First-principles data

- HfSe3 (space group P21/m): r²SCAN+rVV10 mean on site force constant (Hf) 199 N/m, mean on site force constant (Se) 129 N/m
- matlockite-type BaHCl: r2SCAN mean on site force constant (Ba) 80 N/m, mean on site force constant (H) 38 N/m, mean on site force constant (Cl) 40 N/m
- Ta2FeB2 (space group P4/mbm): r2SCAN mean on site force constant (Ta) 327 N/m, mean on site force constant (Fe) 192 N/m, mean on site force constant (B) 218 N/m
- Cs2H2P2O7 (space group C2/c): r2SCAN mean on site force constant (Cs) 31 N/m, mean on site force constant (H) 182 N/m, mean on site force constant (P) 1027 N/m, mean on site force constant (O) 379 N/m
- monoclinic Sr2MnMoO6: r²SCAN+U mean on site force constant (Sr) 104 N/m, mean on site force constant (Mn) 142 N/m, mean on site force constant (Mo) 524 N/m, mean on site force constant (O) 174 N/m
- Nb2O2F3 (space group C2/c): r2SCAN mean on site force constant (Nb) 449 N/m, mean on site force constant (O) 212 N/m, mean on site force constant (F) 112 N/m
- MgGeF6 (space group R-3): r2SCAN mean on site force constant (Mg) 182 N/m, mean on site force constant (Ge) 618 N/m, mean on site force constant (F) 171 N/m
- BiP4O12 (space group C2/c): r2SCAN mean on site force constant (Bi) 179 N/m, mean on site force constant (P) 905 N/m, mean on site force constant (O) 358 N/m
- BaThBr6 (space group Pmma): r²SCAN+rVV10 mean on site force constant (Ba) 71 N/m, mean on site force constant (Th) 130 N/m, mean on site force constant (Br) 62 N/m
- half-Heusler HfRhSb: r2SCAN mean on site force constant (Hf) 192 N/m, mean on site force constant (Rh) 193 N/m, mean on site force constant (Sb) 185 N/m
- Ca3Ge3Mo2O12 (space group Ia-3d): r²SCAN+U mean on site force constant (Ca) 119 N/m, mean on site force constant (Ge) 565 N/m, mean on site force constant (Mo) 388 N/m, mean on site force constant (O) 237 N/m
- SrCu2SiS4 (space group I-42m): r2SCAN mean on site force constant (Sr) 71 N/m, mean on site force constant (Cu) 37 N/m, mean on site force constant (Si) 307 N/m, mean on site force constant (S) 150 N/m